rev-vdW-DF2 gives the band of the Ru-O stretch of O bonded to Mo and Ru (one mode per cell) at the reacting site after the step MoOCl4 → MoOCl3* + Cl* on bare ruthenium (0001) substrate (1.0 nm² per periodic cell) (remark: such values missed their lab check in r2SCAN+rVV10; the product may have lower forms) a harmonic frequency ω of 379 1/cm.
rev-vdW-DF2 gives the band of the symmetric Si-H stretch of SiH3 bonded to Sn (one mode per cell) at the reacting site after the step SiH4(g) → SiH3* + H* (at the two atoms of one dimer (bare Si and bare Sn)) on (2×1) reconstruction of clean Si(001) (2.4 nm² per periodic cell) (remark: the product may have lower forms) a harmonic frequency ω of 2124 1/cm.